Computed values

Calculations on rhombohedral Te2 Zr1 in No. 166 with HSE06+D3(BJ) (remark: without LO-TO splitting) yield a highest optical phonon frequency at Γ of 234 cm-1.

Calculations on tetragonal Co1 Si1 Sr1 in No. 129 with hybrid DFT (HSE06) yield a c33 of 38.53 GPa, a c44 of 18.06 GPa, an isotropic Poisson ratio (VRH) of 0.187, a speed of sound (longitudinal, polycrystalline) of 4.454 km s⁻¹, a S-wave velocity of the polycrystalline material of 2.763 km s⁻¹ and a Debye temperature from elastic constants of 320.2 K.